DFT results

crystal; space group; system; theory; result
WTeO6; P2_1/c, #14; element: O; r2SCAN, initial state alone; "mean initial-state estimate of the O 1s binding energy 526.81 eV; range of the initial-state estimates of O 1s over the sites 0.09 eV"
A15 W3Si; Pm-3n; -; r2SCAN; "shear modulus 154 GPa; Young's modulus 394 GPa"